Calculated properties

According to DFT (r2SCAN), ZrMoSb [I4/mmm] has a total magnetic moment per atom of 0.00 μB/atom. At the DFT (r2SCAN) level, Na2TiWO6 [P2_1/c] (remark: without LO-TO splitting) shows a top zone-centre optical mode of 935 cm⁻¹. According to hybrid DFT (HSE06), RbScO2 [P6_3/mmc] has a calculated minimum vertical gap between the valence and conduction bands of 5.59 eV. At the PBE, from the Fermi surface level, Fe3GaH [Pm-3m] shows a mean plasma frequency of 3.52 eV.